[DFT-LDA] ordered In0.2Al0.8N [#160]: formation energy from the elements = -1.37 eV per atom